Computed values

With rVV10, we obtain for a sheet of WMoTe4 (space group Pmma) (3 layers) a mean nearest-neighbour distance of 2.765 angstrom, an out-of-plane distance between the outermost atoms of 17.91 angstrom and an average interlayer distance d of 7.125 angstrom.
With PET-MAD-S 1.6 (machine-learned potential), we obtain for Sn3SiC4 (space group P-43m, No. 215) a ΔH_f of 0.54 eV atom⁻¹.
Calculations on a (0001) film of SiO2 (about 7 Å thick) with HSE06@PBE yield an ionization energy of 9.84 eV.
With SevenNet-0 (machine-learned potential), we obtain for CeNi2Ge2 (space group I4/mmm, No. 139) a volume per atom of 16.7 Å³ per atom.
With SCAN, we obtain for GeSi3 (space group Pmc21) (remark: doubtful: it includes the strain energy of another functional's geometry) a ΔH_f of 0.03 eV atom⁻¹.
With DFT-LDA, we obtain for a two-dimensional (2D) nanosheet of tetragonal PbO (number of layers: 2) an ionization energy of 4.59 eV.
With DFT-LDA, we obtain for a sheet of alpha-SnO (space group P4/nmm) (1 layer) a theoretical minimum direct band gap of 3.104 eV. Experiment gives bulk SnO (P4/nmm) a smallest direct gap of 2.5 eV.
With DFT (PBE), we obtain for Ag2CO3(001) surface (space group P2_1/m, No. 11) (4.9 Å thick film) an electron affinity of 4.27 eV.
Calculations on a two-dimensional (2D) nanosheet of HfSe2 with HSEsol yield an ionization energy of 6.01 eV.
Calculations on matlockite-type YOCl(100) surface (9.8 Å thick film) with MACE-MPA-0 (machine-learned potential) yield a specific surface energy of 0.71 J/m².
With DFT (PBEsol), we obtain for neutral interstitial tin (Sn_i) in SnGe15 (space group P3m1, No. 156) (48-atom cell, Sn-rich growth conditions) an energy of formation of 2.21 eV.
Calculations on a magnesium dopant on an indium site (MgIn) (site 1 of 4) in In4GaAlP6 (space group P1, No. 1) (1 in every 16 substituted) with r2SCAN meta-GGA (remark: doubtful: it includes the strain energy of another functional's geometry) yield a substitutional energy of 0.28 eV.